Calculations on a C atom (in C8H19HfN2O2; bonded to 2 O and C) of the adsorbed product of the step O-Hf(NEtMe)3* + AcOH → O-Hf(NEtMe)2(OAc)* + HNEtMe (earlier: Hf(NEtMe)4 binds at O-H and loses NEtMe as HNEtMe) on low-cristobalite SiO₂ (101) facet terminated by single silanols at 4.9/nm² (coverage = 0.61/nm2) with r²SCAN on r²SCAN+rVV10 geometries (remark: the product may have lower forms; less sure, as electrons probably drifted into a level that the hole pulls down) yield a Bader atomic charge q(C) in the core-hole final state, hole charge counted of 0.40 e and a change in adsorbate Bader electron population from the ground state to the core-hole state (overestimates electron transfer) of 0.10.
Calculations on a Ge-on-Mg substitution in magnesium oxide (μ_tot(q = +2) = 0 μB, μ_tot(q = +1) = 1 μB) with HSE06 (remark: one charge is never the lowest (negative U); such energies were too low in their lab check) yield a vertical defect-to-conduction-band transition energy, initial charge +1 of 4.09 eV and a vertical transition energy for radiative hole capture, initial charge state +1 of 2.45 eV.
Calculations on the aqueous oxidation of the Ga-P bond of Ga(OH)2(H2O)-PH2 (a cluster model of GaP) by H2O2 (4 further explicit waters, etchant at 1 mol/L, multistep oxidation) with LC-ωPBE-D3(BJ)/SMD//B3LYP-D4 (remark: this method missed its lab check; the change with temperature is unreliable; the metal has fewer neighbors than in many solids, so may react far more easily than its film; the metal may hold too few waters; ωB97M-V's barriers on metals are below measured ones) yield a log10 of the Eyring rate constant per bond (s⁻¹) at 80 °C and 1 M etchant of -5.0.
Calculations on La–Sc co-doped polar o-phase ZrO₂ (Pca2_1) with La on 6.25% and Sc on 6.25% of cation sites, compensated by vacancies on 3.12% of O sites (zero stress, single Zr₂₈La₂Sc₂O₆₂ SQS cell, homogeneous polarization switching with polar and spacer layers interchanged) with LDA (remark: not checked against measurements; a more distorted form of the stress-free polar phase is lower; includes an atom's hop to another site) yield a barrier height for polarization switching of 10.0 meV per formula unit, an E_reversed − E_initial (dopants fixed in place) of -2.9 meV per formula unit and a P_s along c (ΔP/2) of 44.1 μC/cm².
With HSE06 + one-dimensional multiphonon theory, we obtain for Ni on Ti's site in anatase TiO2 (I41/amd) (net spin 1 μB at charge +1 and 0 μB at charge 0) (remark: the same atoms are lower as another defect; a lower electronic state was found; other routes probably dominate; such values missed their lab check badly, and real capture can be far faster) an electron trapping cross-section at room temperature, direct multiphonon mechanism, trap charge +1 before capture of 1.9e-22 cm², an electron trapping cross-section at 150 K, direct multiphonon mechanism, trap charge +1 before capture of 4.5e-23 cm², an electron trapping cross-section at 450 K, direct multiphonon mechanism, trap charge +1 before capture of 9.1e-22 cm², an electron capture coefficient C_n at room temperature by direct multiphonon capture, initial charge state +1 of 2.4e-15 cm³/s and a thermal activation energy of σ_n near 300 K, electron capture at q = +1 of 0.09 eV.
With r²SCAN-D4/SMD//B3LYP-D4 with no outer waters, we obtain for the aqueous conversion of [Mn(CH2N5)(OH)(H2O)4] (distorted octahedral, sextet, ligand bound by 1 ring N) to [Mn(CH2N5)(OH)(H2O)2] (tetrahedral, sextet, ligand bound by 1 ring N) (balanced by liquid water; ligand, in any protonation state: 5-aminotetrazolate) (remark: not checked against measurements) a standard Gibbs energy change at 25 °C of 2.7 kJ mol⁻¹.
With RPBE on r²SCAN geometries, we obtain for Ca on Al's site in Al3Sc (Pm-3m) (remark: not checked against measurements) a dissolution energy of Ca with elemental bulk Ca and Al as reference states of 1.96 eV.
With HSE06, we obtain for a Hf–C defect pair (Hf_Zr–C_O) in monoclinic zirconia (P2₁/c, #14) (charge +3, spin 1/2, on the O site with 3 Zr at a mean 2.09 Å, about C1 symmetry, nucleus: Zr with 6 O at 2.06 to 2.21 Å and 1 C at 2.33 Å, 2.33 Å from the atom with the most spin) (remark: the isotropic part is numerically unsure by about 3 MHz; the isotropic part lacks core polarization) a ⁹¹Zr isotropic hyperfine coupling constant of -2.12 MHz.
With HSE06, we obtain for an indium dangling bond with two P neighbours and one O neighbour plus an added Cl atom, near a HfO₂/InP(001) (In-terminated) interface (in InP, 1.0 Å from the lower cation-terminated InP(001)/HfO₂ interface (no. 2)) (remark: one site in one model; the passivant also bonds to other atoms) a total spin magnetic moment (q = +2) of 0.00 Bohr magnetons, a minimum bond length at the Cl atom (Cl–In bond), charge state +2 of 2.755 angstrom and an IAO charge of the Cl atom, charge state +2 of -0.34 e.
With r²SCAN on r²SCAN+rVV10 geometries, we obtain for an F atom (bonded to Ti) of intact adsorbed TiF4 on clean α-Al₂O₃(0001) surface (coverage = 0.73/nm2) (remark: partly dissociated, with a bond stretched by over 18%; less sure, as electrons probably drifted into a level that the hole pulls down) a Bader atomic charge q(F) in the core-hole final state, hole charge counted of 0.06 e and a change in adsorbate Bader electron population from the ground state to the core-hole state (overestimates electron transfer) of 0.42.
Calculations on oxygen vacancy (V_O) close to the interface between amorphous HfO₂ and amorphous SiO₂ (model 2) (1.0 Å into the amorphous HfO2 from interface 1, total charge +2, reaction: H in the O vacancy + H on a nearby anion → the vacancy + H2) with HSE06 (remark: one path at one site in one model; the reactants have a lower arrangement; not checked against measurements) yield an energy barrier from the initial state to the transition state of 0.79 eV and a reaction energy of 0.63 eV.
With HSE06, we obtain for an interstitial B atom in ordered AlSb₀.₁₂₅As₀.₈₇₅ (F4̄3m, #216) (chemically ordered alloy) (remark: a lower state may be missing; this method missed its lab check) a (-1/+1) charge transition level above the VBM of 1.28 eV and a (-1/+1) charge transition level below the CBM of 0.38 eV.
Calculations on C2 adsorbed on Rh(111) with a precoverage of 3.0 CHC nm⁻² (periodic surface cell of 1.01 square nanometres) with optB88-vdW//rev-vdW-DF2 (remark: the same calculation in rev-vdW-DF2 missed its lab check on clean surfaces) yield a formation energy referenced to gas-phase CH₄ and H₂ of 3.89 eV and an adsorption energy relative to that on the clean surface (positive = destabilized) of 0.26 eV.
Calculations on a Co-on-Zn substitution in ordered Mg₀.₁₂₅Zn₀.₈₇₅Se (F4̄3m, #216) (ordered alloy, Wyckoff position 4b, coordinated by 4 Se at an average distance of 2.47 Å) with r²SCAN with HSE06 band edges (remark: such peaks were too low in GaN; this method missed its lab check on levels) yield an emission maximum assuming radiative hole capture by a center of charge -1 of 2.11 eV.
Calculations on the reaction H2O* → OH* + H* on Ru(0001) precovered with 0.6 cymene per nm² (1.59 nm² cell, cymene: p-cymene) with rev-vdW-DF2 yield a breaking O-H bond distance at the TS of 1.43 angstrom, a modulus of the imaginary harmonic frequency of the transition structure on a rigid slab of 1174 cm^-1, a q_Bader(ads) at the TS of -0.39 e and a ΔZPE‡ (forward) of -0.20 eV.
Calculations on Au on Al's site in wurtzite AlN (P63mc) (neutral, 2 unpaired electrons) with PBEsol (remark: its small supercell probably lowers the symmetry; rough, as its electronic state depends on the k-points; sensitive to a small gap between the defect's levels) yield an on-site spring constant k_min of gold in the most compliant direction of 6.8 eV/Å², an intermediate principal value of the onsite force-constant tensor Φ_ii of the gold atom of 10.3 eV/Å² and an on-site spring constant k_max of gold in the direction of greatest stiffness of 10.9 eV/Å².
Calculations on a Cl atom (bonded to Zr, and to Ta of the surface; one of 4 alike) of intact adsorbed ZrCl4 on distorted cubic TaN(100) without adsorbates (coverage = 0.65/nm2) with RPBE ΔSCF on r²SCAN+rVV10 geometries (remark: its lab check passed, but had no case like this; the thin slab distorts; the surface is metastable, as it has a lower form; the slab is probably too thin, so it may be 0.4 eV off) yield a Cl 2p3/2 core-level binding energy relative to E_F (calibrated against one experimental peak) of 199.63 eV.
Calculations on vacancy-mediated Pd diffusion in niobium carbide (Fm3̄m, #225) (occupying the C lattice site, associated with a missing C atom) with r2SCAN yield a Q_Bader(Pd), lowest-energy state of -1.02 e, a Pd magnetic moment in the lowest-energy configuration of 0 Bohr magnetons, a defect relaxation volume in the ground state of 12.6 Å³, a shortest Pd-Nb distance in the lowest-energy state of 2.48 angstrom and a shortest Pd-C distance in the lowest-energy state of 3.17 angstrom.
With LAK on r²SCAN geometries, we obtain for an O atom (neighbours Ga at 1.86 Å (which has 4 O), Ga at 1.86 Å (3 O), Zn at 2.01 Å (4 O); 2.89 Å from the defect) at an O vacancy holding one H (charge 0; as H on metal; the missing O was bonded to 2 Ga and 1 Zn; nearest metals Ga at 1.8 Å, Ga at 1.8 Å, Ga at 3.5 Å, Zn at 3.6 Å and Zn at 3.6 Å) in a-Ga-Zn-O (cation ratio Ga:Zn = 1:1) (remark: not checked against measurements; a learned potential made the glass; this form is never the stable one in HSE06) a Fermi contact coupling A_iso of ¹⁷O of -87.0 MHz, a ¹⁷O hyperfine principal value (smallest in magnitude) of -74.0 MHz, a ¹⁷O hyperfine coupling A_yy (intermediate-magnitude principal value) of -74.0 MHz and a ¹⁷O HFC tensor principal value of greatest magnitude of -113 MHz.
Calculations on sphalerite-type AlN with B and La occupying 8.33% and 8.33% of the cation sublattice, respectively (fully relaxed Al₄₀B₄La₄N₄₈ supercell, one special quasi-random structure) with LDA (remark: not checked against measurements) yield a lattice parameter a of 4.387 angstrom.
Calculations on Al occupying an interfacial Si site in the coincidence-matched Si-terminated CoSi₂(111)/N-terminated WC-type TaN(0001) heterostructure (most compressed Si site, solute density 1/0.86 nm⁻², coincidence cell 7:12, twist 10.9°, ε(TaN) = -2.2%, -2.2%) with r2SCAN (remark: not checked against measurements; an idealized interface, with no sites tried inside the TaN; a lower structure may exist; the clean interface may be only metastable) yield a segregation energy E_seg (zero: solute substituting in bulk CoSi₂, negative: bound) of -0.88 eV.
With PW6B95-D3(BJ)//ωB97X-D3(BJ), we obtain for the gas-phase ligand exchange SnCl2 + SiH2I2 → SnClI + SiH2ClI (remark: not checked against measurements) a ΔH‡(298 K) relative to separated reactants on the singlet surface of 23.8 kJ mol⁻¹.
With r²SCAN+rVV10, we obtain for the reaction Si-Si + H2S → Si-SH + H-Si of one molecule with one Si-Si bond in hydrogenated amorphous Si network (H₁₂Si₁₀₈) in which 10% of the atoms are H (at one 2.45 Å bond picked for a low product, with the attacked Si bonded to 1 H and 3 Si, and the leaving Si to 4 Si at angles of 109°, 119° and 122° to the bond, at the transition state) (remark: a learned potential made the glass; other bonds change too) a net Bader charge of the silicon atom under attack of 0.86 e, a Bader charge of the leaving silicon of 0.05 e, a Bader charge on the S atom of the molecule of -0.32 e and a Bader charge of the transferred hydrogen of -0.23 e.
With ωB97M-V/SMD//B3LYP-D4, we obtain for the aqueous cleavage of the Si-Si bond of Si(OH)3-SiH2PH2 (a cluster model of phosphorus-doped silicon) by HF (3 further explicit waters, etchant at 1 mol/L, associative path) (remark: this method missed its lab check) a gas-phase electronic energy term in the Gibbs free energy barrier ΔG‡ at 25 °C of -0.2 kJ mol⁻¹, an implicit solvation term in ΔG‡ (25 °C) of 10.5 kJ mol⁻¹, a zero-point vibrational energy (ZPVE) contribution to the Gibbs energy of activation at 25 °C of 10.6 kJ mol⁻¹, a thermal enthalpy part of the Gibbs energy barrier at 25 °C of -3.2 kJ mol⁻¹ and an activation entropy term −TΔS‡ at 25 °C of 58.4 kJ mol⁻¹.